Simulation summary

We ran r2SCAN meta-GGA on MgHe2TiF6 [Fm-3m] (remark: doubtful) and found that its hole mass (harmonic mean over directions) is 3.103 m_e. When orthorhombic Ga2Al2As3Bi [Cmm2] is calculated with r2SCAN meta-GGA, the hole mass (harmonic mean over directions) is 0.113 m_e, the shear modulus (Hill average) is 38.94 GPa, the Young's modulus (Hill average) is 97.07 GPa, the Poisson's ratio (Hill average) is 0.246 and the longitudinal speed of sound in a polycrystal is 4.706 km/s. When monoclinic Be2Sn2P3As [C2] is calculated with HLE17, the hole mass (harmonic mean over directions) is 0.268 m_e. We ran rSCAN on hexagonal YHBr2 [P63/mmc] and found that its hole mass (harmonic mean over directions) is 1.717 m_e. When orthorhombic ScAsO4 [Cmmm] is calculated with DFT (PBEsol), the hole mass (harmonic mean over directions) is 1.767 m_e, the shear modulus (Hill average) is 104.0 GPa, the Young's modulus (Hill average) is 265.2 GPa, the Poisson's ratio (Hill average) is 0.275 and the longitudinal speed of sound in a polycrystal is 8.387 km/s. When CaSnI4 [C2/m] is calculated with rVV10, the hole mass (harmonic mean over directions) is 0.563 m_e, the shear modulus (Hill average) is 8.10 GPa, the Young's modulus (Hill average) is 20.94 GPa and the Poisson's ratio (Hill average) is 0.293. We ran DFT (PBEsol) on tetragonal MgHg2WN4 [I-42m] (remark: doubtful: the gap is so narrow that the bands may be inverted) and found that its hole mass (harmonic mean over directions) is 4.062 m_e. When PbZn3SSe3 [P3m1] is calculated with r2SCAN meta-GGA, the hole mass (harmonic mean over directions) is 0.451 m_e.